Calculated properties

Crystal  Space group  Method  Result
ordered Cs0.5Rb0.5S  Pmc2_1  DFT-r2SCAN  mean electron effective mass 1.36 m_e
GeMg4O8Si  F-43m  HLE16  mean electron effective mass 0.45 m_e
Co2GaTi3  P4/mmm  DFT-HSE06  theoretical band gap 0.00 eV
LaScNi2Sn2  P-3m1  OFR2  formation energy -0.71 eV/atom
AlGa5N2P4  P3m1  DFT-HSE06  theoretical band gap 0.00 eV
In7N3As3Sb  Imm2  DFT-PBEsol  volume 22.7 Å³/atom
GeMg3O8Zn3  C2/m  SevenNet-l3i5 (machine-learned potential)  formation energy -1.95 eV/atom
AuCu3O2  P2  PBEsol+U  volume 13.5 Å³/atom